Simulation summary

vdW-DF-cx gives a neutral vacant Pt site in PtNi3GeSi3 (R3, #146) (periodic cell with 32 atoms) a density of states within about 0.4 eV of the Fermi energy of 0.422 states/eV per atom.
DFT-LDA gives Pb replacing Ir in IrCuAl2 (Cmme, #67) (doped with 25% lead) a density of states within about 0.4 eV of the Fermi energy of 0.308 states/eV per atom.
PBEsol+SOC gives the (1 1 0) surface of LuFeNO (P4/mmm, #123) (4.6 Å thick film) a density of states within about 0.2 eV of the Fermi energy of 0.492 states/eV per atom, a maximum local spin moment of 3.360 Bohr magnetons and a largest magnitude of the atomic orbital moment μ_L of 0.082 Bohr magnetons.
r²SCAN gives Lu replacing Pd in TaPd (P4/nmm, #129) (on 1 of 16 sublattice sites) a density of states within about 0.4 eV of the Fermi energy of 0.664 states/eV per atom.